DFT results

We ran sX-LDA on BaTeO₄ in P2₁/c, monoclinic and found that its computed bandgap energy is 4.1 eV.

When KNa₂P in Pmmn, orthorhombic is calculated with PBEsol+D3(BJ)-ATM (remark: doubtful: it relaxed to a cell whose proportions differ from the given one's by over 8%), the atomic volume is 25 A^3/atom.

We ran AM05 on Ir₂Rh₃Co₅ in P3m1, trigonal (remark: doubtful: it includes the strain energy of another functional's geometry) and found that its formation enthalpy is 0.1 eV atom⁻¹.

We ran PET-OMat-S (machine-learned potential) on Ti5Ru4Ga in P4/mmm and found that its bulk elastic modulus is 180 GPa.

We ran hybrid DFT (HSE06) on substitutional antimony on the ruthenium site (Sb_Ru) in NaBa₃Ru₂O₉ in P6₃/mmc, hexagonal (sublattice concentration 1/4) (remark: not the ground state; doubtful: it includes the strain energy of another functional's geometry) and found that its substitution energy is -1.4 eV.

We ran TASK on substitutional magnesium on the zinc site (Mg_Zn) in ilmenite-type ZnSiO₃ (sublattice concentration 1/14) and found that its computed width of the largest electronic gap close to EF is 6.001 eV and its computed energy separation between the highest filled and lowest empty states is 6.001 eV.

We ran hybrid DFT (HSE06) on Au substituting for Cd in CdHg3S4 in Pmn21 (1 in 4) and found that its computed width of the largest electronic gap close to EF is 0.438 eV and its computed energy separation between the highest filled and lowest empty states is 0.000 eV.

We ran DFT (r2SCAN) on V₃NiPt in Cmcm, orthorhombic (remark: doubtful: the cell and its end members may not have kept one structure) and found that its energy of mixing ΔE_mix (reference states: V₃Ni₂ and V₃Pt₂, both in space group I4/mmm) is -27.66 meV atom⁻¹.

We ran DFT (r2SCAN) on NbW₂Mo in Immm, orthorhombic and found that its atomic volume is 16 A^3/atom.

We ran hybrid DFT (HSE06) on the (11-20) surface of InAl3N2As2 in P3m1 (9.1 Å film) and found that its ionization energy is 5.1 eV.

As measured, undoped Bi4Ge3O12 (eulytite, I-43d) has a band gap of 4.1 eV (298 K, approximate value). We ran hybrid DFT (HSE06) on substitutional arsenic on the bismuth site (As_Bi) in eulytine-type Bi₄Ge₃O₁₂ (sublattice concentration 1/8) and found that its computed width of the largest electronic gap close to EF is 4.981 eV and its computed energy separation between the highest filled and lowest empty states is 4.981 eV.

When the (110) MgZr₂Ti surface in P4/mmm, tetragonal (8.5-Å-thick slab) is calculated with DFT (r2SCAN), the surface energy γ is 1.6 J m⁻².